Computed values

r2SCAN+rVV10 predicts that the reaction Ru(tmm)(CO)3 → C7H5O3Ru* + H* (by C-H scission; Ru(tmm)(CO)3 = tricarbonyl(trimethylenemethane)ruthenium) at a full inhibitor layer of 1,3-diisopropylimidazol-2-ylidene (bound by IiPr → C9H15N2* + ½ H2; 1.9 per nm²), less one molecule per cell, on clean Ru(0001) (surface cell area 1.57 nm²) (remark: other bonds change too) has an atoms-in-molecules (AIM) charge of the reacting Ru atom at the transition state of 0.09 e, an atoms-in-molecules (AIM) charge of the reacting C atom at the transition state of -0.36 e and an atoms-in-molecules (AIM) charge of the reacting H atom at the transition state of -0.05 e.